{"formula": "CoPdSi4", "sg": "R-3m, No. 166", "xc": "DFT (r2SCAN)", "cell volume per atom [Å³ per atom]": 14.0}
{"formula": "Mg3ZnSe4", "sg": "R-3m, No. 166", "xc": "MACE-MPA-0 (machine-learned potential)", "remark": "without LO-TO splitting", "highest phonon wavenumber at q = 0 (without LO–TO splitting) [cm^-1]": 321}
{"formula": "CoNi2Ga3", "sg": "P4/mmm", "case": "at 2 GPa", "xc": "hybrid DFT (HSE06)", "density of electronic states g(E) within roughly 0.2 eV on either side of the Fermi level [states/eV per atom]": 0.239}
{"formula": "NaBaTeF", "sg": "P4/nmm", "xc": "r2SCAN+D3(BJ)-ATM", "remark": "doubtful", "CBM effective mass [m0]": 0.97}
{"formula": "YCu2Zn3", "sg": "P6/mmm", "xc": "DFT (r2SCAN)", "cell volume per atom [Å³ per atom]": 15.6}
{"formula": "Pt3Al", "sg": "P-6m2, No. 187", "case": "on the lattice of Au3Al", "xc": "DFT (r2SCAN)", "calculated band gap Eg [eV]": 0.00}
{"formula": "Ni3In2Ge", "sg": "P6/mmm", "xc": "DFT (LDA)", "density of electronic states g(E) within roughly 0.2 eV on either side of the Fermi level [states/eV per atom]": 0.544}
{"formula": "CsKLi2Cl4", "sg": "Cmmm", "xc": "DFT (PBEsol)", "CBM effective mass [m0]": 0.49}
{"formula": "Ti2Pt2GeC", "sg": "R3m, No. 160", "xc": "DFT (PBEsol)", "hole effective mass mh* harmonically averaged over directions [m0]": 0.526}
{"formula": "K2Na2TiTe4", "sg": "C222", "xc": "TM", "hole effective mass mh* harmonically averaged over directions [m0]": 0.981}
{"formula": "rhombohedral BiAlO3", "sg": "R3c, No. 161", "xc": "DFT (PBEsol)", "C33 [GPa]": 232.8, "C44 [GPa]": 71.80, "Poisson's ratio (Hill)": 0.257, "polycrystalline longitudinal elastic wave velocity vl [km/s]": 5.407, "polycrystalline transverse sound velocity [km/s]": 3.092, "elastic Debye temperature θD [K]": 459.9}
{"formula": "SrGa2P2", "sg": "P63/mmc, No. 194", "xc": "evGW@r2SCAN", "calculated band gap Eg [eV]": 0.71}
{"formula": "Ca2MgNSb", "sg": "P4/mmm, No. 123", "xc": "DFT (PBEsol)", "C44 [GPa]": 66.60, "Poisson's ratio (Hill)": 0.176, "polycrystalline longitudinal elastic wave velocity vl [km/s]": 5.997, "polycrystalline transverse sound velocity [km/s]": 3.761, "elastic Debye temperature θD [K]": 452.7}
{"formula": "antiperovskite Mn3PtN", "sg": "Pm-3m, No. 221", "xc": "hybrid DFT (HSE06)", "remark": "not the ground state", "calculated band gap Eg [eV]": 0.00}
{"formula": "BaSr3Bi2O", "sg": "Immm, No. 71", "xc": "hybrid DFT (HSE06)", "average Sr nearest-neighbor distance [Å]": 2.860}
{"formula": "Li6PN", "sg": "P-3m1, No. 164", "case": "2 + 2 superlattice", "xc": "AK13", "CBM effective mass [m0]": 0.41}